DFT results

When a Co atom (bonded to 7 C, and to Al of the surface) of intact adsorbed CoCp(CO)2 on clean AlN(10-10) slab (surface coverage 1.08 nm⁻²) is calculated with r2SCAN on r2SCAN+rVV10 geometries, the Bader charge of Co (ground state) is 0.38 e, the Bader charge of Co (with the core hole, counting its charge) is 0.31 e and the adsorbate's gain of Bader electrons with the core hole (which overstates the charge transfer) is 0.31.